{"formula": "GaAl3P4", "sg": "P-43m", "case": "Mo on Ga's site, an ordered alloy", "xc": "DD-RSH-CAM", "dNN(Mo–P) at q = +1 [angstrom]": 2.38, "magnitude of the Mo displacement from its lattice site for defect charge +1 [angstrom]": 0.01, "dNN(Mo–P) at q = 0 [angstrom]": 2.41, "magnitude of the Mo displacement from its lattice site for defect charge 0 [angstrom]": 0.09, "dNN(Mo–P) at q = -1 [angstrom]": 2.45, "magnitude of the Mo displacement from its lattice site for defect charge -1 [angstrom]": 0.01}